Simulation summary

When the initial uptake of HfCl4 after the inhibitor trimethoxy(phenyl)silane (100 Pa; a layer with a one-molecule gap in each cell wherever it stays) on W(110) (clean) vs. a-SiO2 (4.1 OH nm⁻²) (gas-phase precursor at a pressure of 10 Pa) is calculated with transition-state theory on r2SCAN+rVV10 (no better than guessing on published processes) (remark: this method missed its lab check on sticking probabilities; first steps on ideal surfaces, not a film's selectivity; one patch of a glass that a learned potential made; the slab has a lower form; this approach missed its lab check on selectivity; uptake on W(110) may be too high), the orders of magnitude by which uptake on W(110) is faster than on SiO2 at 150 °C is 0.0, the orders of magnitude by which uptake on W(110) is faster than on SiO2 at 250 °C is 0.0 and the orders of magnitude by which uptake on W(110) is faster than on SiO2 at 350 °C is 0.0.

We ran ωB97M-V//ωB97X-D3(BJ) on gaseous SnCl2(NH2)⁺ (cation of: amidodichlorotin) and found that its spin degeneracy of the electronic ground state is 1.